Calculated properties

We ran DFT-PBEsol on PtNi7Ge7Si (Cm) (-0.8% biaxial strain in the (001) plane) and found that its density of states within about 0.4 eV of the Fermi level is 0.296 states/eV per atom, its energy relative to the unstrained cell is 1.075 meV/atom and its mean in-plane stress, positive in tension is -1.669 GPa.

When ordered Ta0.5Nb0.5N (No. 187) (uniaxial [11-20] strain of +4.5%, laterally clamped) is calculated with PET-OMat-S (machine-learned potential), the energy relative to the unstrained cell is 38.28 meV/atom and the uniaxial stress, positive in tension is 23.56 GPa.